Calculated properties

ZrRuC [P-62m] was studied in WC, where its calculated electronic band gap equals 0.00 eV.
Hf<sub>2</sub>GeN<sub>4</sub> [I-42d] (-1.2% uniaxial strain along [001]) was studied in DD-RSH-CAM, where its calculated minimum direct band gap equals 3.097 eV.
Within AFQMC, barium disulfide [I4/mcm] is found to have an energy of cohesion of 4.304 eV per atom.
Within LDA, RbCdIrBr<sub>4</sub>Cl<sub>2</sub> [C2] is found to have a calculated electronic band gap of 1.81 eV.
lutetium niobate [P4/nbm] was studied in PBEsol (remark: doubtful), where its hole effective mass (harmonic mean over directions) equals 1.829 m_e.
Within TPSS, Ta<sub>3</sub>Ir [Pm-3n] is found to have a D(E) averaged from about 0.2 eV below to about 0.2 eV above E<sub>F</sub> of 0.408 states/eV per atom.
Within OFR2, Zr<sub>2</sub>CuAs<sub>4</sub> [P-4m2] (-1.5% biaxial strain in the (001) plane) is found to have a calculated electronic band gap of 0.00 eV.
Within PBEsol, Si<sub>2</sub>CGe [Pmm2] (-2.25% uniaxial strain along [010], other dimensions held) (remark: doubtful: the k-mesh, or the interpolation on it, may be too coarse) is found to have a D(E) averaged from about 0.2 eV below to about 0.2 eV above E<sub>F</sub> of 0.186 states/eV per atom, a Fermi velocity averaged over the Fermi surface of 5.429 10⁵ m/s, a direction-averaged Drude plasma frequency of 3.416 eV, a directionally averaged resistivity–mean free path product of 25.96 10⁻¹⁶ Ω m², an E<sub>strained</sub> − E<sub>unstrained</sub> of 4.963 meV atom⁻¹ and a uniaxial normal stress (compression negative) of -4.724 GPa.
Y3Ru2In [P4/mmm] (-2% biaxial strain in the (110) plane) was studied in r2SCAN, where its volume equals 21.4 Å³ per atom.
Li2CdSiTe4 [I-42m] was studied in PET-OMAD-S+D3(BJ) (machine-learned potential), where its volume equals 28.2 Å³ per atom.
Within LDA, Pd5Sn [C2] is found to have a D(E) averaged from about 0.2 eV below to about 0.2 eV above E<sub>F</sub> of 0.664 states/eV per atom.
Ta<sub>2</sub>TiB<sub>6</sub> [P6/mmm] was studied in r2SCAN, where its volume equals 8.9 Å³ per atom.
Within CHGNet 0.3.0 (machine-learned potential), FeSi-type ruthenium monosilicide (+3% uniaxial strain along [001], other dimensions held) (remark: without LO-TO splitting) is found to have an ω<sub>max</sub>(Γ) of 225 cm⁻¹.
Within r2SCAN, VMoN<sub>2</sub> [P-3m1] is found to have a resistivity ρ at 300 K of 25.6 μΩ-cm.
Ag3TaSSe3 [R3m] was studied in DD-r²SCANH, where its calculated minimum direct band gap equals 3.628 eV.
Within r2SCAN, WV<sub>2</sub>C<sub>3</sub> [Amm2] is found to have a D(E) averaged from about 0.2 eV below to about 0.2 eV above E<sub>F</sub> of 0.470 states/eV per atom, a spin polarization P close to the Fermi level of -27.06 %, a highest spin magnetic moment among all atomic sites of 0.548 μB, a direction-averaged Drude plasma frequency of 3.709 eV and a directionally averaged resistivity–mean free path product of 12.74 10⁻¹⁶ Ω m².
Within SCAN, Ca<sub>3</sub>IrAl<sub>3</sub>Si<sub>2</sub> [P-62m] is found to have a volume of 19.6 Å³ per atom.
MnFeSn<sub>2</sub> [Fm-3m] was studied in HSE12s, where its net spin moment equals 1.88 Bohr magnetons per atom.
copper metasilicate [Pmma] (-1% biaxial strain in the (001) plane) was studied in rVV10 (remark: not the ground state), where its net spin moment equals 0.20 Bohr magnetons per atom.
Ta<sub>2</sub>NbIr [Fm-3m] was studied in TPSS, where its ΔH<sub>f</sub> equals -0.39 eV per atom.
Within HSE06, AgIrS2 [R-3m] is found to have a ΔH<sub>f</sub> of -0.32 eV per atom.
TiP-type zirconium monoarsenide [P6<sub>3</sub>/mmc] (+1.8% shear strain between [11-20] and [0001]) was studied in PBEsol, where its electron-phonon coupling strength λ equals 0.212 and its electronic mean free path ℓ at 300 K equals 9.572 nm.
Na<sub>2</sub>Al<sub>2</sub>SSe<sub>3</sub> [C2] (on the lattice of Ag2Al2SSe3) was studied in HSE06, where its calculated minimum direct band gap equals 4.435 eV.
YZr<sub>2</sub>Al [P4/mmm] (on the lattice of ScZr2Al) was studied in r2SCAN, where its mean nearest-neighbour distance equals 3.095 Å and its mean bond length between the Y site and its 12 nearest neighbours equals 3.096 Å.